Crystal; Space group; Case; Theory; Maximum local magnetic moment (PBEsol+U+V) [μ_B]
Al3CrO6; R3, No. 146; element: Cr; PBEsol+U+V (U and V by linear response); 2.47
K2CoGaO4; C2, No. 5; element: Co; PBEsol+U+V (U and V by linear response); 2.72
O'3-NaNiO2; C2/m; element: Ni; PBEsol+U+V (U and V by linear response); 1.14
MnZrV2O8; I-4m2, No. 119; element: Mn; PBEsol+U+V (U and V by linear response); 4.28